Simulation summary

Ge3 N8 Si3 [Imm2, orthorhombic] was studied in DFT-LDA, where its calculated E_gap equals 2.14 eV. Within r2SCANh, Ag1 Au1 K4 P2 [Cm, monoclinic] is found to have a calculated E_gap of 1.74 eV.